DFT results

r²SCAN ΔSCF on r²SCAN+rVV10 geometries gives an N atom (bonded to 2 C and Zr, and to Ti of the surface; N-C 1.46 to 1.47 Å, N-Zr 2.33 Å, N-surface Ti 2.26 Å; one of 2 alike) of intact adsorbed ZrCp(NMe2)3 on clean TiN(100) (coverage 0.86 per nm²) (remark: not checked against measurements; the hole is probably overscreened in this small cell) a N 1s binding energy shift relative to N bonded to 2 C and Zr in gas-phase CpZr(NMe2)3, with the work function of the adsorbate-free surface added of -1.14 eV and a final-state (screening) part of the N 1s shift (relative to N bonded to 2 C and Zr in gaseous ZrCp(NMe2)3, after adding the adsorbate-free surface's work function) of -1.90 eV.

transition-state theory on optB88-vdW//r²SCAN+rVV10 gives the reaction C6H13S* + H2O → HexSH + OH* at a full inhibitor layer of hexanethiol (bound by HexSH → C6H13S* + ½ H2; 6.1 per nm²) on clean (110) surface of tungsten (1.48 nm² cell, gas at 10 Pa) (remark: r2SCAN+rVV10 missed its lab check on layers' densities and losses; the reference surface relaxed to a lower form; with estimated vibrations) an Arrhenius activation energy for product desorption into the gas phase at 250 °C of 1.85 eV and a 250 °C desorption rate constant of the gaseous product, as log10(k/s⁻¹) of 2.8.

r2SCAN meta-GGA predicts that BN (F$\bar{4}$3m, no. 216) (in tension along [100], other stresses relaxed) (remark: not checked against measurements; approximate; only a few wavevectors were tested) has an ideal strength (true stress, limited by elastic instability) of 155.7 GPa and a critical engineering tensile strain ε$_c$ for the first lattice instability of 25.2 %.

r²SCAN-D4/SMD//B3LYP-D4 gives the Ge wet-etch step modeled by Ge-Ge cleavage of the Ge(GeH$_3$)$_2$(OH)-GeH$_3$ cluster with F⁻(aq) (3 further explicit waters, etchant at 1 mol/L, direct path with no adduct) (remark: this method missed its lab check; the change with temperature is unreliable; ωB97M-V's barriers for Ge and SiGe are far above those from measured etch rates) a log10 of the Eyring rate constant per bond (s⁻¹) at 80 °C and 1 M etchant of -5.7.

scalar-relativistic CCSD(T) predicts that a pair of neutral Be and Co atoms in vacuum (lowest electronic state found, relative to the separate atoms) (remark: not checked against measurements) has a potential energy of interaction with the atoms 0.8 Å apart of 43.31 eV, a potential energy of interaction with the atoms 0.9 Å apart of 25.80 eV, a potential energy of interaction with the atoms 1 Å apart of 16.16 eV, a potential energy of interaction with the atoms 1.1 Å apart of 9.815 eV, a potential energy of interaction with the atoms 1.2 Å apart of 6.045 eV and a potential energy of interaction with the atoms 1.5 Å apart of 0.753 eV.

ωB97M-V/SMD//B3LYP-D4 predicts that the seventh transition state in the aqueous cleavage of the Si-N bond of SiH(NH2)2-NHSiH3 (a cluster model of hydrogen-rich nitride or polysilazane) by water (helped by H3PO4) (3 further explicit waters, etchant at 1 mol/L, associative path; at this point: H transfer) has a Wiberg bond order (WBO) of the silicon–nitrogen bond to the leaving group of 0.44, an IAO charge on the central Si atom of 1.52 e and a partial charge on the leaving nitrogen from intrinsic atomic orbital analysis of -0.94 e.

r²SCAN+rVV10+SOC gives S adatom on freestanding monolayer 1T-PtS$_2$ (remark: such values missed their lab check) an ε(0/+1) − E$_v$ of -0.26 eV, a donor ionization energy (0/+1) of 2.28 eV, a vacuum-referenced (+1/0) charge transition level of -6.86 eV, an acceptor ionization energy (-1/0) of 2.33 eV, an E$_c$ − ε(-1/0) of -0.31 eV and a vacuum-referenced (0/-1) charge transition level of -4.27 eV.

rev-vdW-DF2 gives Pt(111) with an adlayer of B atoms (1.29 nm² cell) (remark: the surface itself rearranges; lies above a mixture of thinner and denser layers in rev-vdW-DF2) a φ (coverage 4.7 nm⁻²) of 5.82 eV and an average QTAIM (Bader) charge per adsorbate at 4.7 nm⁻² of 0.57 e.

r²SCAN+rVV10 gives a loss peak (mostly the O-H stretch of hydrogen-bonded OH bonded to two Al and Hf; the lower in wavenumber of 2 such) in the infrared difference spectrum (after less before, reacting groups only, field normal to the surface, 20 cm-1 line width) of the step O-HfCl3* + H2O → O-HfCl2(OH)* + HCl (earlier: HfCl4 binds at O-H and loses Cl as HCl) on hydroxylated α-Al$_2$O$_3$(0001) surface with 15.3 bridging OH groups per nm² (1.4 nm² cell) (remark: such values missed their lab check in r2SCAN+rVV10; the product may have lower forms) a harmonic frequency ω of 3368 cm⁻¹.

RPBE//r²SCAN+rVV10 predicts that the reaction Hf(C2H5)3* + F* + Zn(C2H5)2(g) → Hf(C2H5)4* + ZnF(C2H5)(g) at a top Hf atom (originally bonded to 5 F and 1 O) on amorphous HfO2 with 6.7 F per nm² (1.19 nm² cell) (remark: not checked against measurements; a state may be metastable; one patch of a glass that a learned potential made; the surface is metastable, as it has a lower form) has a reaction energy for uptake of the ligand of 2.56 eV.

ωB97X-D3(BJ) gives gaseous TiCp(OMe)2⁻ (singlet, anion of: (cyclopentadienyl)dimethoxotitanium) (remark: a ground state's spin is unsure; more diffuse functions might bind the anion more; the ion is at best metastable) a zero point energy (ZPE) of 4.469 eV.

ωB97M-V//ωB97X-D3(BJ) predicts that the gas-phase dissociation GeCl3(NHtBu) → GeCl3 + NHtBu (remark: not checked against measurements) has a BDE(0 K) of 3.38 eV.

ωB97M-V//ωB97X-D3(BJ) predicts that the gas-phase dissociative electron attachment e⁻ + HfH → Hf + H⁻ (remark: not checked against measurements; an atom's spin-orbit lowering may be too small) has an E$_{th}$ (thermochemical, 0 K) of 1.99 eV.

ωB97M-V//ωB97X-D3(BJ) gives the gas-phase DEA reaction MnF$_2$ + e⁻ → MnF⁻ + F (remark: not checked against measurements) an E$_{th}$ (thermochemical, 0 K) of 4.25 eV.

HSE06 on r²SCAN geometries gives an O atom (bonded to 1 In and 2 Ga; 3.86 Å from the defect) at interstitial H (charge +1; as a hydroxyl; nearest metals In at 2.7 Å, Ga at 2.9 Å, In at 2.9 Å, Ga at 3.2 Å and Ga at 3.3 Å) in amorphous In-Ga-Zn-O (In:Ga:Zn = 1:2:1) (remark: such values missed their lab check; a learned potential made the glass; includes a lasting rearrangement of the glass) a ¹⁷O quadrupolar coupling constant C_Q of 5.14 MHz.

r²SCAN-D4//ωB97X-D3(BJ) predicts that the gas-phase dissociative electron attachment e⁻ + CH3F → CH2F + H⁻ (remark: not checked against measurements) has an E$_{th}$ (thermochemical, 0 K) of 3.38 eV.

r²SCAN+SOC gives LaMgGa (P-62m) (r2SCAN structure) an average Fermi velocity of 3.12 ×10⁵ m/s.

HSE06 hybrid DFT predicts that Ge on Ga's site with added H near the interface of amorphous SiO2 on amorphous InGaZnO4 (model 2) (4.1 Å into the amorphous InGaZnO4 from interface 1) (remark: one site in one model; not checked against measurements) has a binding energy versus interstitial H 5.0 Å into amorphous InGaZnO$_4$, positive if bound, p-type limit with E$_F$ at the a-InGaZnO$_4$ VBM of 0.01 eV, a H binding energy relative to interstitial H 5.0 Å into a-InGaZnO$_4$, positive if bound, E$_F$ at midgap of a-InGaZnO$_4$ of 0.01 eV and a H binding energy relative to interstitial H 5.0 Å into a-InGaZnO$_4$, positive if bound, E$_F$ at the CBM of a-InGaZnO$_4$ of 0.01 eV.

ωB97M-V/SMD//B3LYP-D4 predicts that the fourth intermediate in the aqueous cleavage of the Si-N bond of Si(NH2)3-NHSi(CH3)3 (a cluster model of SiCN) by H3PO4 (3 further explicit waters, etchant at 1 mol/L, associative path; at this point: adduct) has a Wiberg bond order (WBO) of the silicon–nitrogen bond to the leaving group of 0.73, an IAO charge on the central Si atom of 1.74 e, a partial charge on the leaving nitrogen from intrinsic atomic orbital analysis of -1.17 e and a new-bond Si–O Wiberg index of 0.73.

DD-PBE0 on r²SCAN geometries gives an excess Cu atom in non-crystalline SiO$_2$ (charge +1, mean over cells) (remark: the same calculation in r2SCAN missed its lab check; a learned potential made the glass) a migration barrier over 10 Å from the lowest-energy site of 0.56 eV.

r²SCAN+rVV10 gives an unsupported 6-cation-layer ZrO$_2$ (110) slab cleaved from the tetragonal P42/nmc phase (indexed on a 3.6 × 3.6 × 5.2 Å cell, with 2 × (O added as a peroxide) on each face per 26 Å² cell) (remark: not checked against measurements) a deviation of the cation interplanar spacing d_1,2 from its bulk value (planes indexed from the surface, averaged over the two film surfaces) of -0.6 %, a deviation of the cation interplanar spacing d_2,3 from its bulk value (planes indexed from the surface, averaged over the two film surfaces) of 0.0 % and a deviation of the cation interplanar spacing d_3,4 from its bulk value (planes indexed from the surface, averaged over the two film surfaces) of 0.0 %.

HSE06 at r²SCAN's lattice predicts that the $\mathrm{S_{C}}$–$\mathrm{Ti_{Si}}$ complex in 4H-SiC (P6$_3$mc, no. 186) (4H polytype, charge 0, C3v symmetry) has an average distance between the defect S atom and 3 neighboring Si atoms of 2.162 angstrom.

r²SCAN+rVV10//rev-vdW-DF2 gives the elementary step AlCl3* → AlCl2* + Cl* at the Al/Ir-terminated (110) surface of IrAl (remark: the same calculation in rev-vdW-DF2 missed its lab check; the saddle is mainly another motion than the bond's breaking) an intrinsic activation energy of the surface step, from the adsorbed reactant of 0.16 eV and a transition-state energy relative to the gas-phase reactant of -2.14 eV.

HSE06 hybrid DFT gives $\mathrm{Ir_{i}}$ in α-quartz SiO$_2$ (P3$_2$21, no. 154) (in its lowest form at each charge) (remark: not checked against measurements) a trace of the relaxation volume tensor for q = +1, E$_F$ at the VBM of 21.1 Å3 and a relaxation volume in charge state +1 with the Fermi level at the conduction band minimum of 38.0 Å3.

transition-state theory on HSE06-D3(BJ)//r²SCAN+rVV10 gives the reaction N-H* + Hf(NMe2)4 → N-Hf(NMe2)3* + HNMe2 (Hf(NMe2)4 = tetrakis(dimethylamido)hafnium) at a full inhibitor layer of butanal (bound by butanal → C4H8O*; 0.9 per nm²) on NH$_2$/NH-terminated amorphous Si$_3$N$_4$ (4.3 NH$_2$/nm², 4.3 NH/nm²) (1.16 nm² cell, gas at 10 Pa) (remark: not checked against measurements; its edge-sharing tetrahedra may be unusually reactive; one patch of a glass that a learned potential made; the slab has a lower form; with estimated vibrations) a base-10 logarithm of the per-site net rate in s⁻¹ at 150 °C, assuming no competing reactions of 3.2, a base-10 logarithm of the per-site net rate in s⁻¹ at 250 °C, assuming no competing reactions of 1.2 and a base-10 logarithm of the per-site net rate in s⁻¹ at 350 °C, assuming no competing reactions of -0.2.

r2SCAN meta-GGA gives wurtzite GaN alloyed with Zn and Hf at 12.5% and 12.5% of the cation sites, respectively (stress-free, one quasi-random Ga36Zn6Hf6N48 cell, lowest unconstrained path found for polarization reversal in 48 formula units) (remark: not checked against measurements) an energy barrier for polarization reversal of 87.5 meV per formula unit.

DFT-LDA predicts that wurtzite GaN with Mg on 33.3% of the cation sites and Nb on 16.7% of the cation sites (stress-free, one quasi-random Ga24Mg16Nb8N48 cell) (remark: the same calculation in r2SCAN+rVV10 missed its lab check) has an ε$_∞$ perpendicular to c of 6.32 and an electronic dielectric constant along [0001] of 6.72.

r2SCAN meta-GGA gives a Zn atom (neighbours O at 1.92, 1.96, 1.99 and 2.04 Å; nearest metal Zn at 2.62 Å; 2.15 Å from the defect) at an O vacancy (charge +1; the missing O was bonded to 1 In and 3 Zn; nearest metals In at 1.9 Å, Zn at 2.2 Å, Zn at 2.5 Å, Zn at 2.5 Å and In at 3.3 Å) in amorphous ternary oxide containing indium and zinc in a mole ratio of 1 to 3 (remark: not checked against measurements; a learned potential made the glass; it may ionize in a larger cell; the isotropic part lacks core polarization; this form is never the stable one in HSE06) an A$_{iso}$(⁶⁷Zn) of 10.7 MHz, a principal ⁶⁷Zn HFCC (smallest in magnitude) of 7.8 MHz, an intermediate-magnitude principal component of the zinc-67 hyperfine interaction of 11.2 MHz and a principal ⁶⁷Zn HFCC (largest in magnitude) of 13.1 MHz.

r²SCAN+rVV10 gives the 4H phase of BiScO$_3$ (stress-free, space group P31c) (remark: not checked against measurements; the 4H hexagonal cell's phonons weren't tested) a min(a, b, c) of 5.735 angstrom, a second-longest unit-cell edge of 5.735 angstrom, a maximum cell edge length, max(a, b, c) of 10.173 angstrom, a cell volume divided by the number of formula units of 72.44 Å3 and a maximum deviation of the atoms from their ideal crystallographic positions of 1.40 angstrom.

r2SCAN meta-GGA gives B substituting for Si at the Σ5 (310)[001] symmetric tilt grain boundary in fluorite NiSi2 (substituting for Si 1.8 Å from the boundary plane, one solute atom per 0.92 nm²) (remark: not checked against measurements) an impurity segregation energy with respect to a substitutional lattice site in bulk NiSi$_2$ (negative if bound) of -0.27 eV.

r2SCAN meta-GGA gives the CTB on (111) in Ni$_3$Si (Pm$\bar{3}$m, no. 221) (remark: rough) an excess volume per unit fault area, ΔV/A of 0.00 angstrom.

scalar-relativistic r²SCAN predicts that a pair of neutral Cr and Co atoms in vacuum (lowest electronic state found, spin-unrestricted) has a net unpaired electron count at an internuclear distance of 0.8 Å of 3, a net unpaired electron count at an internuclear distance of 0.9 Å of 3, a net unpaired electron count at an internuclear distance of 1 Å of 3, a net unpaired electron count at an internuclear distance of 1.1 Å of 3, a net unpaired electron count at an internuclear distance of 1.2 Å of 3 and a net unpaired electron count at an internuclear distance of 1.3 Å of 3.